Simulation summary

## hexagonal Ta2NbVN4 (space group P-6m2), Fe at the vanadium position (Fe_V), substitution level 1/4
PBEsol results
remark: doubtful: the moment doesn't fit the electron count, so bands are partly filled on this k-mesh
M_tot per cell: 2.875 Bohr magnetons
largest local magnetic moment (spin contribution): 2.670 Bohr magnetons

## tetragonal LiVO2 (space group I4_1/amd), neutral O interstitial (O_i), 32-atom host supercell
r2SCAN results
M_tot per cell: 0.013 Bohr magnetons
largest local magnetic moment (spin contribution): 1.501 Bohr magnetons

## orthorhombic CoAsO4 (space group Pnc2), Ge at the As position (GeAs), substitution level 1/4
r2SCAN results
M_tot per cell: 1 Bohr magnetons
largest local magnetic moment (spin contribution): 0.385 Bohr magnetons

## Ba3CaSe4 (space group Cmmm), Sb substituting for Se (next to 5 Ba and 1 Ca), 1 in 16
r2SCAN+rVV10 results
M_tot per cell: 1 Bohr magnetons
largest local magnetic moment (spin contribution): 0.523 Bohr magnetons

## trigonal AgGaP2Se6 (space group P-31c), Cd at the Ga position (CdGa), substitution level 1/4
LDA results
remark: doubtful
M_tot per cell: 0.000 Bohr magnetons
largest local magnetic moment (spin contribution): 0.000 Bohr magnetons

## monoclinic KMnCl3 (potassium manganese chloride) (space group P2_1/m), neutral Mn interstitial (Mn_i), 30-atom host supercell
LDA+U results
remark: not the ground state
M_tot per cell: 33 Bohr magnetons
largest local magnetic moment (spin contribution): 4.718 Bohr magnetons

## monoclinic Ba2CaSnSe4 (space group P2/m), As at the Se position (AsSe) (next to 3 Ba, 1 Ca and 2 Sn), substitution level 1/16
r2SCAN results
M_tot per cell: 1 Bohr magnetons
largest local magnetic moment (spin contribution): 0.185 Bohr magnetons

## scheelite-type zirconium germanate, vanadium at the Zr position, substitution level 1/8
PBEsol results
M_tot per cell: 1 Bohr magnetons
largest local magnetic moment (spin contribution): 0.908 Bohr magnetons